[LAK on r2SCAN geometries] low-density a-InGaZnO₄ (ρ = 5.53 g/cm³), O atom (bonded to 1 In and 2 Ga at 1.83 to 2.19 Å), defect-free, quenched sample 3 (remark: such values missed their lab check; a learned potential made the glass): ¹⁷O NMR quadrupolar coupling parameter C_Q = 4.53 MHz